Simulation summary

When a neutral yttrium-site vacancy (V_Y) in Cs₂AgYF₆ (space group Fm3̄m, No. 225) (40 atoms per supercell) is calculated with PW91 (remark: doubtful: the moment doesn't fit the electron count, so bands are partly filled on this k-mesh), the total spin magnetic moment of the cell is 2.734 μB and the largest single-site spin moment (m_max) is 0.520 μB.
When Pb substituting for In (site 1 of 2) in In2AlGaS6 (space group R3) (1 in 6) is calculated with SCAN (remark: doubtful), the total spin magnetic moment of the cell is 0.250 μB and the largest single-site spin moment (m_max) is 0.041 μB.
We ran DFT-r2SCAN on a slab cut parallel to the (010) plane of LaNiC₂ (thickness ≈ 9 Å, indices referred to the ordered cell, Si substituted for the outermost C) and found that its net magnetic moment μ is 0.10 μ_B/atom.
When an antimony atom occupying a selenium lattice site (Sb_Se) (next to 2 Mo and 1 W) in a sheet of WMoSe₄ (1 in every 24 substituted) is calculated with DFT-PBEsol, the cell parameter a is 3.270 Å, the b is 5.666 Å, the thickness d from the bottommost to the topmost atom is 3.693 Å, the average distance from the impurity site to the 3 nearest atoms is 2.759 Å and the per-atom area change ΔA/A0 is 0.029 %.
We ran PET-MAD-S 1.6 (machine-learned potential) on the (112̄0) face of CSi₃ (space group R3m, No. 160) (9.9 Å thick layer) and found that its surface energy is 0.93 J m⁻².
When a neutral aluminum-site vacancy (V_Al) (site 2 of 4) in CdZnAl₄O₈ (space group Cm, No. 8) (28 atoms per supercell) is calculated with HSE06+D3(BJ), the calculated largest gap near EF is 2.335 eV, the calculated HOMO-LUMO gap is 0.000 eV, the total spin magnetic moment of the cell is 2.998 μB and the largest single-site spin moment (m_max) is 0.480 μB.
We ran optB86b-vdW on a freestanding sheet of SnGeSe₄ (space group C2/m, No. 12) (2-layer stack) (remark: doubtful: the gap is so narrow that the bands may be crossed or inverted) and found that its calculated energy band gap is 0.11 eV.
We ran PBE+D2 on GeSi₅N₈ (space group Pm, No. 6) and found that its calculated largest gap near EF is 4.101 eV and its calculated HOMO-LUMO gap is 4.101 eV.